- rhombohedral AlAsSZn in R3m, #160: HSE06 energy of formation -0.8 eV per atom
- Rb2InTe2 in P21/c: r²SCAN electronic permittivity by r2SCAN 4.85
- monoclinic CdMg5S6 in C2/m, #12, temperature: 300, mass of: Cd, mass: 24.3: Boltzmann equation in r²SCAN, with Cd's mass set to 24.3 mean lattice thermal conductivity at 300 K by the Boltzmann equation in r2SCAN, with one element's mass changed 8.47 W/(m K), lattice thermal conductivity in its best direction at 300 K by the Boltzmann equation in r2SCAN, with one element's mass changed 8.81 W/(m K), lattice thermal conductivity in its worst direction at 300 K by the Boltzmann equation in r2SCAN, with one element's mass changed 8.17 W/(m K), ratio of the best direction's lattice thermal conductivity to the worst's at 300 K by the Boltzmann equation in r2SCAN, with one element's mass changed 1.08, mean lattice thermal conductivity with one isotope of each element at 300 K by the Boltzmann equation in r2SCAN, with one element's mass changed 8.62 W/(m K), mean width of the phonons, as a share of their frequency, at 300 K by the Boltzmann equation in r2SCAN, with one element's mass changed 1.86 %
- Hg2CdZnS4 in I-42m: HSE06 computed band gap 1.4 eV